{"compound": "aqueous Ge-H scission on germanium (Ge(GeH3)3-H cluster) with F⁻ as the etching species", "system": "3 extra explicit H2O, [etchant] = 1 M, direct route, no adduct", "method": "r2SCAN-D4/SMD//B3LYP-D4", "remark": "this method missed its lab check; ωB97M-V's barriers for Ge and SiGe are far above those from measured etch rates", "free energy of activation ΔG_act (25 °C, max. rise from reactants or any prior minimum) [kJ mol⁻¹]": 157.9, "log10 of the Eyring rate constant per bond (s⁻¹) at 25 °C and 1 M etchant": -14.9}
{"compound": "Si–F bond breaking by HF-assisted water attack on the Si(OSiH3)2(OH)–F cluster model of fluorinated SiO2 in aqueous media", "system": "3 added explicit waters, c(etchant) = 1 mol/L, along the associative path", "method": "r2SCAN-D4/SMD//B3LYP-D4", "remark": "this method missed its lab check", "free energy of activation ΔG_act (25 °C, max. rise from reactants or any prior minimum) [kJ mol⁻¹]": 67.8, "log10 of the Eyring rate constant per bond (s⁻¹) at 25 °C and 1 M etchant": 0.9}
{"compound": "aqueous Si-Si cleavage reaction between H3PO4 and the SiH(SiH3)2-SiH3 cluster model of silicon", "system": "3 extra explicit H2O, [etchant] = 1 M, direct route, no adduct", "method": "r2SCAN-D4/SMD//B3LYP-D4", "remark": "this method missed its lab check", "free energy of activation ΔG_act (25 °C, max. rise from reactants or any prior minimum) [kJ mol⁻¹]": 145.3, "log10 of the Eyring rate constant per bond (s⁻¹) at 25 °C and 1 M etchant": -12.7}
{"compound": "H3PO4-aided Si-N hydrolysis step in aqueous etching of hydrogen-rich nitride or polysilazane (cluster model SiH(NH2)2-NHSiH3)", "system": "with 3 extra explicit water molecules and 1 M etchant, via an associative route other than the lowest route identified", "method": "PBE0-D3(BJ)/SMD//B3LYP-D4", "remark": "this method missed its lab check; rough, as a constrained structure stands in for a saddle; ωB97M-V's Si-N barriers are far below those from measured etch rates", "free energy of activation ΔG_act (25 °C, max. rise from reactants or any prior minimum) [kJ mol⁻¹]": 42.4}
{"compound": "aqueous cleavage of the Sn-O bond of Sn(OH)3-OZn(OH)(H2O)2 (a cluster model of an oxide of In, Ga, Zn or Sn, such as IGZO or ITO) by HF2⁻", "system": "extra explicit H2O: 3, etchant: 1 mol/L, path: alternative to lowest found, mechanism: metal binds incoming group first", "method": "ωB97M-V/C-PCM//B3LYP-D4", "remark": "this method missed its lab check; the metal has fewer neighbors than in many solids, so may react far more easily than its film; the metal may hold too few waters; ωB97M-V's barriers on metals are below measured ones; forms with a further bridge, which can be much lower, were left out", "free energy of activation ΔG_act (25 °C, max. rise from reactants or any prior minimum) [kJ mol⁻¹]": 79.9}
{"compound": "oxidation of the Ge-H bond in the SiGe cluster model GeH(SiH3)(OH)-H by aqueous peracetic acid", "system": "etchant conc. 1 M, single-step oxidation, 3 added explicit H₂O", "method": "PBE0-D3(BJ)/SMD//B3LYP-D4", "remark": "this method missed its lab check; B3LYP-D4 and ωB97M-V disagree, so the saddle may be misplaced; ωB97M-V's barriers for Ge and SiGe are far above those from measured etch rates", "free energy of activation ΔG_act (25 °C, max. rise from reactants or any prior minimum) [kJ mol⁻¹]": 92.4, "log10 of the Eyring rate constant per bond (s⁻¹) at 25 °C and 1 M etchant": -3.4}
{"compound": "oxidation of the Ge–H bond in the germanium cluster model GeH(GeH3)(OH)-H by HO2⁻ in water", "system": "microsolvated by 3 additional H2O, c(etchant) = 1 mol/L, oxidation in multiple steps", "method": "ωB97M-V/SMD//B3LYP-D4", "remark": "this method missed its lab check; probably too high, as this functional overestimates saddles with a long O-O bond; ωB97M-V's barriers for Ge and SiGe are far above those from measured etch rates", "free energy of activation ΔG_act (25 °C, max. rise from reactants or any prior minimum) [kJ mol⁻¹]": 112.1, "log10 of the Eyring rate constant per bond (s⁻¹) at 25 °C and 1 M etchant": -6.8, "common logarithm of the per-bond second-order rate constant k_2 in L mol⁻¹ s⁻¹ (Eyring theory, 25 °C, infinite dilution)": -6.8}
{"compound": "Ge-Si bond-breaking step in wet etching of SiGe (modeled by the Ge(GeH3)2(OH)-SiH3 cluster) by liquid water", "system": "+3 explicit H2O, pure H2O, direct, no adduct", "method": "r2SCAN-D4/SMD//B3LYP-D4", "remark": "this method missed its lab check; ωB97M-V's barriers for Ge and SiGe are far above those from measured etch rates", "free energy of activation ΔG_act (25 °C, max. rise from reactants or any prior minimum) [kJ mol⁻¹]": 162.8, "log10 k (Eyring, per bond, k in s⁻¹, 25 °C, pure water)": -15.7}